formula, space group, theory, current spin polarization P (majority minus minority) [%], min. plasma freq. over all directions [eV], plasma frequency maximized over polarization directions [eV], resistivity–mean free path product [10⁻¹⁶ Ω m²], (ρλ)_min (best transport axis) [10⁻¹⁶ Ω m²], ρλ figure of merit along the least favorable axis [10⁻¹⁶ Ω m²]
orthorhombic ZrTi₃C₄, Cmmm, r²SCAN, 0.00, 3.44, 3.62, 26.5, 23.9, 28.9